We ran r²SCAN+rVV10 on an O atom (bonded to C and Ta; one of 5 alike) of intact adsorbed Ta(OEt)5 on low-cristobalite SiO2 (101) facet terminated by single silanols at 4.9/nm² (coverage 0.61 per nm²) and found that its O-C bond distance is 1.41 Å, its O-Ta bond distance is 1.90 Å and its vertical position with respect to the top non-H surface atom prior to adsorption is 2.2 Å.

We ran r²SCAN+rVV10 on an O atom (in C2H4O2; bonded to C, and to Si of the surface) of reacted acetic acid (inserted into a surface Si-Si bond) on (OH + H)/Si(100)-(2×1) (one pair per dimer, all OH on one side of the row) (coverage 0.85 per nm²) (remark: other products may be lower) and found that its O-C bond distance is 1.42 Å, its length of the O-Si bond to the substrate is 1.66 Å and its vertical position with respect to the top non-H surface atom prior to adsorption is -0.4 Å.